Simulation summary

- MoTe₆O₆F₃₀ (space group P1̄, #2), I_Te center: the study of a defect in HSE06 (with r2SCAN+rVV10's lattice and size correction) defect acceptor charge transition level (CTL) relative to EV from the HSE06 hybrid functional 2.85 eV, deepest defect energy level above the VBM or below the CBM, whichever is closer (DFT-HSE06) 1.62 eV, dopant donor level below the CBM (HSE06) 1.62 eV
- MoTeSe (space group P-3m1), Se vacancy: the study of a defect in HSE06 (with r2SCAN+rVV10's lattice and size correction) defect acceptor charge transition level (CTL) relative to EV from the HSE06 hybrid functional 0.49 eV, depth of the deepest anion vacancy level from the nearest band edge (HSE06) 0.47 eV
- Li4MgZn3N4 (space group P-43m), Li vacancy: a hydrogen-like model (on r2SCAN's band mass) (remark: a hydrogen-like estimate) defect acceptor charge transition level (CTL) relative to EV from the HSE06 hybrid functional 0.09 eV, deepest defect energy level above the VBM or below the CBM, whichever is closer (DFT-HSE06) 0.09 eV
- aluminum sulfide (space group R3̄c, #167), Hf_Al center: the study of a defect in HSE06 (with r2SCAN's lattice and size correction) defect acceptor charge transition level (CTL) relative to EV from the HSE06 hybrid functional 3.32 eV, deepest defect energy level above the VBM or below the CBM, whichever is closer (DFT-HSE06) 0.75 eV, HSE06 depth of the Hf donor level below the CBM 0.75 eV
- CuMg4Zn4Be6AlTe16 (space group I-4), Li on Be's site: the study of a defect in HSE06 (with r2SCAN's lattice and size correction) defect acceptor charge transition level (CTL) relative to EV from the HSE06 hybrid functional 0.38 eV, deepest defect energy level above the VBM or below the CBM, whichever is closer (DFT-HSE06) 0.38 eV
- Ba₃Hf₂O₇ (space group I4/mmm, #139), Hᵢ center: the study of a defect in HSE06 (with r2SCAN's lattice and size correction) defect acceptor charge transition level (CTL) relative to EV from the HSE06 hybrid functional 3.35 eV, deepest defect energy level above the VBM or below the CBM, whichever is closer (DFT-HSE06) 1.86 eV, HSE06 donor ionisation energy of interstitial hydrogen (level below EC) 1.86 eV, E_f(H_i⁺, EF = E_VBM) from HSE06 referenced to H₂(g) -1.76 eV
- YBiO₃ (space group R3c, #161), Zr_Y center: the study of a defect in HSE06 (with r2SCAN's lattice and size correction) defect acceptor charge transition level (CTL) relative to EV from the HSE06 hybrid functional 3.49 eV, deepest defect energy level above the VBM or below the CBM, whichever is closer (DFT-HSE06) 0.96 eV, dopant donor level below the CBM (HSE06) 0.96 eV
- NaHoSe₂ (space group R3̄m, #166), Hᵢ center: the study of a defect in HSE06 (on r2SCAN+rVV10's structures) (remark: 4f levels left out) defect acceptor charge transition level (CTL) relative to EV from the HSE06 hybrid functional 1.49 eV, deepest defect energy level above the VBM or below the CBM, whichever is closer (DFT-HSE06) 1.14 eV, HSE06 donor ionisation energy of interstitial hydrogen (level below EC) 1.14 eV
- CdBe₂Se₃ (space group Fdd2, #43), Al_Be center: the study of a defect in HSE06 (with r2SCAN's lattice and size correction) defect acceptor charge transition level (CTL) relative to EV from the HSE06 hybrid functional 3.00 eV, deepest defect energy level above the VBM or below the CBM, whichever is closer (DFT-HSE06) 0.34 eV, HSE06 depth of the Al donor level below the CBM 0.34 eV
- GeSeS (space group Pc, #7), V_S center: the study of a defect in HSE06 (with r2SCAN+rVV10's lattice and size correction) defect acceptor charge transition level (CTL) relative to EV from the HSE06 hybrid functional 2.04 eV, depth of the deepest anion vacancy level from the nearest band edge (HSE06) 0.56 eV
- Al₂HfO₅ (space group Cmcm, #63), Si_Al center: the study of a defect in HSE06 (in r2SCAN's lattice) defect acceptor charge transition level (CTL) relative to EV from the HSE06 hybrid functional 5.55 eV, deepest defect energy level above the VBM or below the CBM, whichever is closer (DFT-HSE06) 1.30 eV, dopant donor level below the CBM (HSE06) 1.30 eV
- ordered Ga₀.₂Al₀.₈As (space group Cmc2₁, #36), S_As center: the study of a defect in HSE06 (with r2SCAN+rVV10's lattice and size correction) defect acceptor charge transition level (CTL) relative to EV from the HSE06 hybrid functional 2.04 eV
- Ga2SnO4 (space group Ama2), F on O's site: the study of a defect in HSE06 (on r2SCAN's structures) defect acceptor charge transition level (CTL) relative to EV from the HSE06 hybrid functional 2.78 eV, deepest defect energy level above the VBM or below the CBM, whichever is closer (DFT-HSE06) 1.39 eV, dopant donor level below the CBM (HSE06) 1.39 eV
- AgGeSiP3 (space group Cm), P vacancy: a hydrogen-like model (on r2SCAN's band mass) (remark: a hydrogen-like estimate) defect acceptor charge transition level (CTL) relative to EV from the HSE06 hybrid functional 0.04 eV, depth of the deepest anion vacancy level from the nearest band edge (HSE06) 0.04 eV
- Ge3B7As3N7 (space group P3), Ga on Ge's site: the study of a defect in HSE06 (with r2SCAN+rVV10's lattice and size correction) defect acceptor charge transition level (CTL) relative to EV from the HSE06 hybrid functional 0.42 eV, deepest defect energy level above the VBM or below the CBM, whichever is closer (DFT-HSE06) 0.42 eV
- SbAsPCl₁₃ (space group Cmc2₁, #36), S_P center: the study of a defect in HSE06 (with r2SCAN+rVV10's lattice and size correction) defect acceptor charge transition level (CTL) relative to EV from the HSE06 hybrid functional 1.43 eV, deepest defect energy level above the VBM or below the CBM, whichever is closer (DFT-HSE06) 1.43 eV, dopant donor level below the CBM (HSE06) 1.86 eV